{"compound": "GeNiPd", "space_group": "P-62m, hexagonal", "system": "(10-10) facet, 16.1 Å film", "method": "DFT-PBEsol", "E_surf [J/m2]": 1.76}
{"compound": "Mn5Si3-type Si3Zr5", "system": "Cr-on-Zr substitution (8-fold site), 5% Cr", "method": "DFT-r2SCAN", "unit cell dimension a [Å]": 7.946, "cell parameter along the c axis [Å]": 5.516, "average nearest-neighbor distance at the 8-coordinate dopant site [Å]": 2.697, "relative change in volume per atom [%]": -2.231}
{"compound": "HgAl2S4", "space_group": "I-4", "system": "Cd substituting for Al (site 1 of 2), 1 in 10", "method": "DD-r2SCANH", "computed largest spacing between adjacent energy levels near the Fermi level [eV]": 2.913, "computed occupied-unoccupied gap [eV]": 0.000, "net magnetic moment of the simulation cell (spin only) [μ_B]": 1, "maximum local spin moment [μ_B]": 0.114}
{"compound": "ordered CoGe0.2Si0.8", "space_group": "P4/m, tetragonal", "method": "DFT-r2SCAN", "mean density of states in a window of roughly ±0.2 eV centred on EF [states/eV per atom]": 0.615}
{"compound": "BrHIY", "space_group": "P-3m1, trigonal", "system": "2D sheet, 2 layers", "method": "HISS+SOC", "computed band-gap energy [eV]": 4.29}
{"compound": "Cl6CrNaTl2", "space_group": "P-3m1, trigonal", "system": "(10-10) facet, 11.9 Å film", "method": "DFT-HSE06", "ionization potential [eV]": 7.43}
{"compound": "wurtsalt N2ZnZr", "system": "(11-20) facet, 9.8 Å film", "method": "DFT-r2SCAN", "CBM depth below vacuum [eV]": 1.94}
{"compound": "YTlGeBr6", "space_group": "P312", "system": "(11-20) surface, 14.4 Å film", "method": "DFT-PBEsol", "ionization potential [eV]": 6.42}
{"compound": "La2MgSn9", "space_group": "P4/mmm, tetragonal", "system": "neutral antisite Mg on the La sublattice, 24-atom cell, from the pure elements", "method": "DFT-PBEsol", "ΔEf [eV]": 2.32}
{"compound": "Ga2LaSc", "space_group": "P4/mmm, tetragonal", "system": "neutral La monovacancy, 32-atom cell", "method": "OFR2", "mean density of states in a window of roughly ±0.4 eV centred on EF [states/eV per atom]": 0.645}
{"compound": "AgCu5Ni", "space_group": "R3m, rhombohedral", "system": "(11-20) facet, 6.5 Å film", "method": "DFT-PBEsol", "E_surf [J/m2]": 1.70}
{"compound": "CsRb3Zn2Sn2", "space_group": "Pm", "system": "Ga substituting for Zn, 1 in 8", "method": "DFT-r2SCAN", "computed largest spacing between adjacent energy levels near the Fermi level [eV]": 0.213, "computed occupied-unoccupied gap [eV]": 0.213}
{"compound": "InIr8La3", "space_group": "R3m, rhombohedral", "system": "Sn-on-In substitution, 1 in 4", "method": "DFT-r2SCAN", "mean density of states in a window of roughly ±0.4 eV centred on EF [states/eV per atom]": 0.849}
{"compound": "ordered In0.5Ga0.125Al0.375N", "space_group": "Cm, monoclinic", "system": "neutral antisite Ga on the Al sublattice (site 1 of 3), 32-atom cell, from the pure elements", "method": "DFT-r2SCAN", "ΔEf [eV]": 1.88}
{"compound": "bismuth phosphate (BiPO4)", "space_group": "Cmcm, orthorhombic", "method": "TM", "computed direct gap Eg,dir [eV]": 4.207}
{"compound": "Sr2ZnPAs", "space_group": "Cmc21", "system": "(110) surface, 8.2 Å film", "method": "optB88-vdW", "CBM depth below vacuum [eV]": 2.30}
{"compound": "Ru3Te8", "space_group": "R-3", "system": "neutral Ru-on-Te antisite (3-fold site), 33-atom cell", "method": "HISS", "computed largest spacing between adjacent energy levels near the Fermi level [eV]": 0.223, "computed occupied-unoccupied gap [eV]": 0.019}
{"compound": "SnGeSi4", "space_group": "P-3m1", "system": "In substituting for Sn, 1 in 6", "method": "DFT-r2SCAN", "substitution energy [eV]": 0.09}
{"compound": "ordered TaVGe0.5Si0.5", "space_group": "P4mm, tetragonal", "system": "Zr-on-Ta substitution (next to 4 Ge and 1 Si), 1 in 8", "method": "mBEEF", "mean density of states in a window of roughly ±0.4 eV centred on EF [states/eV per atom]": 0.498}
{"compound": "NaBC", "space_group": "P63/mmc", "system": "(11-20) surface, 5.6 Å film", "method": "DFT-PBEsol", "E_surf [J/m2]": 1.54}
{"compound": "BaBePH", "space_group": "P3m1", "system": "(11-20) surface, 13.9 Å film", "method": "DFT-HSE06", "E_surf [J/m2]": 0.54}
{"compound": "AlCaMg", "space_group": "P-62m, hexagonal", "system": "(10-10) facet, 6.8 Å film", "method": "DFT-PBEsol", "computed band-gap energy [eV]": 0.00}
{"compound": "F6KRb2Y", "space_group": "P2_1/c, monoclinic", "system": "neutral K self-interstitial, 40-atom cell", "method": "DFT-PBEsol", "remark": "doubtful", "net magnetic moment of the simulation cell (spin only) [μ_B]": 0.444, "maximum local spin moment [μ_B]": 0.017}
{"compound": "Ag3Ti", "space_group": "Fm-3m, cubic", "method": "DFT-r2SCAN", "volume per atom [Å³/atom]": 17.0}